Calculated properties

Task: estimate the DFT (LDA) result for ordered Al0.25Ga0.75As0.75Sb0.25 in Pmm2, no. 25 (remark: doubtful: it includes the strain energy of another functional's geometry).
Answer: ΔH_mix relative to Al4As3Sb (Pmm2) and Ga4As3Sb (Pmm2) -5.859 meV/atom

Task: estimate the HSE03 result for ordered Al0.5Ga0.5As0.75Sb0.25 in Pmm2, no. 25 (remark: doubtful: it includes the strain energy of another functional's geometry).
Answer: ΔH_mix relative to Al4As3Sb (Pmm2) and Ga4As3Sb (Pmm2) 1.583 meV/atom